DFT results

Compound; Symmetry; System; Method; Result; measured
ZrTiSnSe6; -; two-dimensional (2D) nanosheet; DFT-PBE; ionization energy 5.54 eV; -
MgGePBi; R3m; -; DFT-PBE; "density 5.278 g/cm³; mean distance to the nearest neighbour 2.613 Å; lattice constant a 3.602 Å; lattice constant c 28.29 Å; mean distance from the Bi site to its 4 nearest neighbours 3.220 Å"; -
BaCd2Sb2; P-3m1; -; DFT-PBE; volume 33.4 Å³/atom; -
CoNi3Cu2Sn2; Pm; +2.4% biaxial strain in the (010) plane; DFT-PBEsol; "lattice constant a 4.718 Å; lattice constant b 4.135 Å; lattice constant c 5.374 Å; density 9.496 g/cm³; mean distance to the nearest neighbour 2.560 Å; shortest distance from Sn to its first shell of neighbours 2.612 Å"; -
ordered Ga0.75Al0.125In0.125P; Pm, no. 6; -; GFN1-xTB (tight binding); volume 22.6 Å³/atom; -
Cd2SeS; P-4m2; +2% uniaxial strain along [100]; DFT-PBEsol; computed smallest direct gap 0.659 eV; -
anduoite (ruthenium diarsenide); -; under biaxial strain of +1.6% in the (001) plane; MACE-MPA-0 (machine-learned potential); lowest optical phonon at the zone centre (negative if imaginary) 112.2 cm⁻¹; -
CdFe2O4 (cadmium ferrite); I4_1/amd, no. 141; -; DFT-PBE; computed band gap 0.00 eV; CdFe2O4 (Fd-3m): band gap 2.3 eV (n-type electrode)